First-principles data

At the r2SCAN+rVV10 level, a Hf atom (in C8H14HfNO; bonded to O, N and 5 C, and to O of the surface) of the adsorbed product of the step O-Hf(C5H5)(NMe2)2* + MeOH → O-Hf(C5H5)(NMe2)(OMe)* + HNMe2 (earlier: HfCp(NMe2)3 binds at O-H and loses NMe2 as HNMe2) on α-cristobalite SiO2(101) surface with 4.9 single silanol groups per nm² (areal coverage of 0.61 per square nanometer) (remark: the product may have lower forms) shows a bond length Hf-O of 1.95 Å, a bond length Hf-N of 2.02 Å, a shortest bond length Hf-C of 2.49 Å, a longest bond length Hf-C of 2.54 Å, a bond length Hf-O (to the surface) of 1.96 Å and a height above the adsorbate-free surface's top heavy atom of 1.6 Å.